PBEsol gives an Ag_Mg^{×} center in MgAgZn2Se4 (space group I-42m, No. 121) (32-site supercell) a density of states within about 0.4 eV of the Fermi level of 0.490 states/eV per atom.

SevenNet-l3i5+D3(BJ) (machine-learned potential) predicts that Zr2SO3I4 (space group P1, No. 1) has a bulk modulus of 19 GPa.

r2SCAN+D3(BJ)-ATM gives a Ta_Nb^{×} center (site 1 of 2) in TiTa3Nb2C3 (space group P3m1, No. 156) (36-site supercell) a density of states within about 0.4 eV of the Fermi level of 0.446 states/eV per atom.

HSE06 predicts that a neutral Sc-on-Ge antisite in Sc3FeIn3Ge2 (space group P31m) (27-atom cell, from the pure elements) (remark: doubtful: it includes the strain energy of another functional's geometry) has a formation energy of 3.64 eV.

EAM (force field) predicts that FeNi5 (space group P4/mmm, No. 123) has a volume of 11.0 Å³ per atom.

PBEsol gives the (100) facet of Nb2Fe (space group I4/mmm, No. 139) (thickness t = 6.2 Å) a magnetic moment of 0.29 μB per atom.

r²SCAN gives Hg2SnGeAs4 (space group Fmm2, No. 42) a volume of 27.0 Å³ per atom.

EV93 predicts that a F_Cl center in NbCl2BrI (space group Immm, No. 71) (site fraction 1/12) has a calculated widest gap near the Fermi level of 1.166 eV and a calculated gap between filled and empty levels of 1.166 eV.

PET-OMat-S (machine-learned potential) predicts that CoIrSb2O8 (space group P-1, No. 2) has a volume of 11.8 Å³ per atom.

r²SCAN predicts that a Cl_Te center (next to 4 Pb and 2 Sn) in Pb2Sn2SeTe3 (space group C2/m, No. 12) (16.7% Cl substitution) has a lattice constant a of 14.59 Å, a lattice constant b of 4.514 Å, a lattice constant c of 7.895 Å and a change in volume per atom of -0.889 %.

BEEF-vdW predicts that an I_Se center in zinc-blende beryllium selenide (space group F-43m, No. 216) (site fraction 1/27) (remark: doubtful) has a substitution energy of 3.05 eV.

HSE06 predicts that ZrVAg (space group P4/nmm, No. 129) has a density of states within about 0.2 eV of the Fermi level of 0.654 states/eV per atom.

HISS gives the (010) facet of Ag2In (space group Pnma, No. 62) (thickness t = 6.3 Å) (remark: doubtful) a density of states within about 0.2 eV of the Fermi level of 0.275 states/eV per atom.

PBEsol predicts that the (001) surface of Ca3Ir2Zn3 (space group Cmcm) (14.8 Å film) has a work function of 3.89 eV.

EAM (force field) predicts that Co2Pd2Ni5 (space group C2/m, No. 12) has a volume of 12.0 Å³ per atom.

r²SCAN predicts that a Zn_Ga center (7-fold site) in Y3Cu2Ga7 (space group C2/m, No. 12) (site fraction 1/21) has a density of states within about 0.4 eV of the Fermi level of 0.323 states/eV per atom.